Task: estimate the r2SCAN result for K2MnCl4Br2 in I4/mmm (-1.2% uniaxial strain along [001]).
Answer: largest local magnetic moment (spin contribution) 3.076 Bohr magnetons

Task: estimate the MACE-MPA-0 (machine-learned potential) result for Pb3HgSSe3 in Cm.
Answer: formation energy from the elements -0.5 eV per atom

Q: What does PBEsol give for orthorhombic AlHgZr₂ in Cmmm, #65?
A: The volume is 20 Å³/atom.

Q: What does r2SCAN+D3(BJ) give for tetragonal Lu₅Se₄O in I4/mmm, #139?
A: The formation energy from the elements is -1.9 eV per atom.

Q: What does PBEsol give for rhombohedral YLaO₃ in R3̄, #148 ((112̄0) in-plane biaxial strain of +1.5%)?
A: The average electron effective mass is 0.55 m₀.

Task: estimate the PBEsol result for rhombohedral Zr₂TiV₂N₅ in R3m, #160.
Answer: density of states within about 0.2 eV of the Fermi energy 0.500 states/eV per atom

Q: What does r2SCAN+D3(BJ) give for rhombohedral TaS₂ in R3̄m, #166 (uniaxial strain ∥ [112̄0]: -3%)?
A: The cell length c is 18.19 Å, the D_calc is 7.006 g cm⁻³, the avg. NN distance rNN is 2.453 Å, the minimum distance from S to its nearest neighbors is 2.453 Å, the largest S–ligand distance in the first coordination shell is 2.467 Å and the mean transverse normal strain is 0.601 %.
Experimentally, unstrained TaS2 (phase not stated) has a density of 6.86 g/cm³.

Q: What does PBEsol give for tetragonal Ca₇Sb₃O₂ in I4/mmm, #139?
A: The lowest optical-branch frequency at the BZ center (negative for an imaginary mode) is 56.74 cm^-1.

Q: What does PBEsol give for cubic UKO₃ in Pm3̄m, #221 (remark: without LO-TO splitting)?
A: The maximum zone-center phonon frequency (no LO-TO splitting) is 442 cm^-1.

Task: estimate the rSCAN result for a two-dimensional crystal of Zr₂SSe₃.
Answer: EA 5.2 eV

Task: estimate the PBEsol+DMFT result for orthorhombic Al₇Ni₅ in Amm2, #38.
Answer: long-time d-shell moment in the paramagnet (maximum over sites) 0.056 Bohr magnetons, largest equal-time local magnetic moment of any d shell 0.978 Bohr magnetons and QP mass enhancement 1.169

Task: estimate the mBJ result for rhombohedral Bi₂Mg₂SrO₈ in R3̄, #148.
Answer: hole effective mass mh* harmonically averaged over directions 3.517 m₀